crystal & symmetry & case & functional & result \\
\hline
orthorhombic PtPd$_{4}$Ag$_{3}$Au & Imm2 & - & DFT-PBEsol & average DOS within approximately ±0.2 eV of the Fermi level 0.563 states/eV per atom \\
BaAg2SiO3Se & Cmm2 & +2% biaxial strain in the (100) plane, other dimensions held & DFT-r2SCAN & m$_{e}$* 0.35 mₑ \\